{"compound": "β-Si3N4", "system": "Hf atom occupying a Si lattice site neighboring a Mg atom occupying a Si lattice site, charge -2, C1 but nearly Cs symmetry, local vibrational mode: the 2nd highest of 4, mostly of atoms other than the defect's Mg", "method": "r²SCAN", "KE(N)/KE(mode) for N at 1.91 Å from defect Mg (higher ratio of 2 such atoms)": 0.44, "fraction of the mode's kinetic energy on an N atom 1.91 Å from the defect's Mg (smaller fraction of 2 such atoms)": 0.27}
{"compound": "4H-SiC", "system": "As atom occupying a Si lattice site neighboring a C-on-Si antisite defect, 4H polytype, charge +1, C1 symmetry, local vibrational mode: the 2nd highest of 6 found about its light atoms, mostly of atoms other than the defect's C, in a phonon gap", "method": "r²SCAN", "remark": "the defect has a further local mode, which wasn't calculated", "mode KE fraction on C at 1.67 Å from the defect C (maximum over 2 such atoms)": 0.16, "mode kinetic energy fraction on the larger contributor of 2 nearby C atoms": 0.15, "fractional contribution to the mode kinetic energy from one C neighbor 1.68 Å from the defect's C": 0.15, "fractional contribution to the mode kinetic energy from one C neighbor 1.69 Å from the defect's C": 0.10, "normalised kinetic energy distribution (KED) weight of the C atom contributing less to the mode out of 2 nearby": 0.06, "fraction of the mode's kinetic energy on a C atom 1.67 Å from the defect C (smaller fraction of 2 such atoms)": 0.06}